First-principles data

When a H$_\text{i}^{×}$ center in La$_6$SiP$_2$Se$_3$ [C2/m, monoclinic] (vs. pure elements, 36 atoms/cell) is calculated with DFT-HSE06 (remark: doubtful: it includes the strain energy of another functional's geometry), the E$_{form}$ is 0.01 eV.
We ran DFT-PBEsol on a neutral La vacancy in LaScPd2 [P4/mmm] (32-atom cell, from the pure elements) and found that its E$_{form}$ is 1.00 eV.
We ran DFT-r2SCAN on a neutral Sc-on-Rh antisite (next to 8 Sc) in Sc4Rh5In [P4/mmm] (40-atom cell, from the pure elements) and found that its E$_{form}$ is 3.11 eV.
We ran optPBE-vdW on a Cu$_\text{i}^{×}$ center in InAl$_7$P$_5$As$_3$ [Cm, monoclinic] (vs. pure elements, 32 atoms/cell) (remark: doubtful: it includes the strain energy of another functional's geometry) and found that its E$_{form}$ is 2.24 eV.
We ran r²SCAN+SOC on a Mg$_\text{Si}^{×}$ center (4-fold site) in Ba$_2$MgAu$_4$Si$_3$ [P-4m2, tetragonal] (vs. pure elements, 40 atoms/cell) (remark: doubtful: it includes the strain energy of another functional's geometry) and found that its E$_{form}$ is -0.19 eV.
When a v$_\text{Sn}^{×}$ center in La$_3$CoAl$_3$Sn$_2$ [P31m, trigonal] (vs. pure elements, 27 atoms/cell) is calculated with mBEEF (remark: doubtful: it includes the strain energy of another functional's geometry), the E$_{form}$ is 1.92 eV.
When a Li$_\text{i}^{×}$ center in PbCdZn$_6$Se$_8$ [P-42m, tetragonal] (vs. pure elements, 32 atoms/cell) is calculated with DFT-PBEsol, the E$_{form}$ is -0.02 eV.
We ran DFT-PBEsol on a neutral Cr vacancy in CrHfCN [Cm] (32-atom cell, from the pure elements) and found that its E$_{form}$ is 3.35 eV.
We ran mBEEF on a v$_\text{Br}^{×}$ center (site 2 of 2) in CsNaPb$_2$Br$_6$ [R3, rhombohedral] (vs. pure elements, 30 atoms/cell) (remark: doubtful: it includes the strain energy of another functional's geometry) and found that its E$_{form}$ is 2.96 eV.
We ran DFT (LDA) on a Ne$_\text{i}^{×}$ center in Hf$_3$Ta$_2$Ge$_3$ [P6$_3$/mcm, hexagonal] (vs. pure elements, 32 atoms/cell) (remark: doubtful: it includes the strain energy of another functional's geometry) and found that its E$_{form}$ is 3.28 eV.
When a B$_\text{i}^{×}$ center in Nb$_2$Mo$_3$ [R-3m, rhombohedral] (supercell size: 35 atoms, chemical potential limit: Nb-rich) is calculated with DFT-PBEsol, the E$_{form}$ is 1.31 eV.
We ran PET-MAD-S 1.6 (machine-learned potential) on a F$_\text{i}^{×}$ center in TaSn$_2$Pt$_2$Se$_{10}$ [P-3m1, trigonal] (vs. pure elements, 45 atoms/cell) (remark: doubtful: it includes the strain energy of another functional's geometry) and found that its E$_{form}$ is -2.59 eV.
We ran PET-MAD-S 1.6 (machine-learned potential) on a neutral Sb-on-Rh antisite (site 2 of 2) in Rh2Sb [Pnma] (24-atom cell, Rh-rich) and found that its E$_{form}$ is 4.05 eV.
We ran DFT-PBEsol on a neutral Na vacancy in KNaNbOF5 [P4/nmm] (36-atom cell, from the pure elements) and found that its E$_{form}$ is 6.36 eV.
When a neutral O vacancy in BaSr2InO [P4/mmm] (30-atom cell, from the pure elements) is calculated with BLYP (remark: doubtful: it includes the strain energy of another functional's geometry), the E$_{form}$ is 6.73 eV.
We ran MS0 on a v$_\text{S}^{×}$ center in Sb$_4$Te$_2$S [R-3m, rhombohedral] (vs. pure elements, 28 atoms/cell) (remark: doubtful: it includes the strain energy of another functional's geometry) and found that its E$_{form}$ is 1.73 eV.